Formula; Symmetry; System; Functional; Remark; Result
GaAlN2; P3m1; at 7.5 GPa; HSE06@PBE; -; computed band gap Eg 4.4 eV
AgIn; P4mm; started as P4mm; AM05; doubtful; density of states N(E) averaged over approximately EF ± 0.2 eV 0.360 states/eV per atom
GeSn2N4; P21/m; -1% uniaxial strain along [001]; DFT (PBEsol); -; "d_max from N to its first coordination shell 2.059 Å; average transverse strain 0.341 %"
ordered In0.5Al0.5N; Cm; -0.8% biaxial strain in the (001) plane; DFT (PBEsol); -; "directionally averaged hole effective mass (harmonic mean) 0.469 mₑ; E(ε) − E(0) 1.412 meV atom⁻¹; half-trace of the in-plane stress tensor (compression negative) -2.230 GPa"
Ag3Cu3Sn2; Pmm2; -1.5% biaxial strain in the (100) plane; PET-MAD-S 1.6 (machine-learned potential); -; volume 16 Å³ per atom
YGa2AlN4; Pm; -; DFT-LDA; -; directionally averaged hole effective mass (harmonic mean) 1.705 mₑ
Hf2ZrGeO8; C2/m; -; HSE06@PBE; -; computed band gap Eg 3.5 eV
ordered Sn0.25Si0.25Ge0.5; R3m; +0.8% biaxial strain in the (0001) plane; GFN1-xTB (tight binding); -; "E(ε) − E(0) 1.135 meV atom⁻¹; half-trace of the in-plane stress tensor (compression negative) 0.909 GPa"